Computed values

- RbNaCdTe2 (space group #119): DFT-PBEsol fraction of the positive thermal expansion canceled by negative-Grüneisen modes at 300 K (PBEsol) 0.0 %
- Ni3Si2Te4 (space group P-3m1), no spin: r2SCAN+rVV10 formation energy per atom -0.27 eV atom⁻¹
- SiCH6Br2 (space group Cm): r2SCAN+D4 formation energy per atom -0.21 eV atom⁻¹
- RbCa2InBr6 (space group #38): r2SCAN+rVV10 ρ_calc 3.91 g/cc, energy above the convex hull of competing phases 0 meV atom⁻¹, cohesive energy (E_coh) 3.63 eV atom⁻¹
- SrCuAl2 (space group #63): DFT (r2SCAN) net magnetic moment μ 0.00 μB per atom
- NiCo3S4 (space group #5): DFT (r2SCAN) volume per atom 17.4 Å^3/atom
- RbOH (space group #57): DFT (r2SCAN) ρ_calc 3.42 g/cc, energy above the convex hull of competing phases 20 meV atom⁻¹, cohesive energy (E_coh) 3.36 eV atom⁻¹ [measured: RbOH (P21/m): density = 3.203 g/cm³ (284 K)]
- BaSrCrF6 (space group #47): r2SCAN+U net magnetic moment μ 0.00 μB per atom